Calculated properties

Calculations on sulfur (S) [Pnnm] (-3% equibiaxial strain in (001)) with r2SCANh yield a calculated band gap of 2.89 eV. In the lab, unstrained S (native sulfur, Fddd) shows a band gap of 2.6 eV (approximate).